First-principles data

clean TiN(100), reaction SiMe2(tBu)(NMe2) → C8H20NSi* + H* (by C-H scission, on the surface's metal atoms; SiMe2(tBu)(NMe2) = (tert-butyl)(dimethylamino)dimethylsilane), surface cell area 1.16 nm², p = 10 Pa
functional: transition-state theory on rev-vdW-DF2//r2SCAN+rVV10
remark: this method missed its lab check on sticking probabilities; with estimated vibrations
activation energy for reaction out of the adsorbed state from the Arrhenius equation at 250 °C: 1.66 eV
log10 of the rate constant from the adsorbed state in s⁻¹ at 250 °C: -3.2
log k_b (base 10, backward reaction, s⁻¹) at 250 °C: 3.3
log10 of the reactive sticking coefficient at 250 °C: -15.5

(101) face of α-cristobalite (SiO2) bearing 4.9 NH2 groups per square nanometer, reaction NH2* + aniline → NHPh* + NH3, surface cell area 1.63 nm², p = 10 Pa
functional: transition-state theory on HSE06-D3(BJ)//r2SCAN+rVV10
remark: r2SCAN+rVV10 missed its lab check on sticking probabilities; the slab has a lower form; the surface is metastable, as it has a lower form
activation energy for reaction out of the adsorbed state from the Arrhenius equation at 250 °C: 1.47 eV
log10 of the rate constant from the adsorbed state in s⁻¹ at 250 °C: -2.5
log k_b (base 10, backward reaction, s⁻¹) at 250 °C: -2.3
log10 of the reactive sticking coefficient at 250 °C: -13.0